(10$\bar{1}$0) face of α-quartz SiO$_{2}$ carrying 7.6 vicinal silanol groups per nm², etch step (*O)SiF3 + HF(g) + HF(g) → *OH + HF(g) + SiF4(g) (HF breaking the last Si-O back bond, with a second HF as the proton's relay; once the site has reacted with 2 HF), simulation cell of 1.31 nm²; r²SCAN+rVV10; highest occupied level of the slab (before the step, relative to vacuum): -8.33 eV; lowest unoccupied level of the slab (before the step, relative to vacuum): -2.16 eV; highest occupied level of the slab (after the step, with any gaseous product gone, relative to vacuum): -8.51 eV; lowest unoccupied level of the slab (after the step, with any gaseous product gone, relative to vacuum): -2.15 eV
H-terminated Si$_{0.5}$Ge$_{0.5}$(100)-(2×1) with one H per dimer atom, etch step (*Si)2(*SiH)GeH → the surface without it + GeH2(g) (GeH2 leaving, with its neighbour's H), at the Ge that starts bonded to H at 1.54, Si at 2.40, Si at 2.41 and Si at 2.44 Å, whose 2.41 Å bond breaks, whose 2.40 Å bond breaks, whose 2.44 Å bond breaks, 1.22 nm² cell; r²SCAN+rVV10 (remark: its k-points omit Γ, so the gap may be too wide; one random arrangement of the alloy); highest occupied level of the slab (before the step, relative to vacuum): -5.06 eV; lowest unoccupied level of the slab (before the step, relative to vacuum): -3.38 eV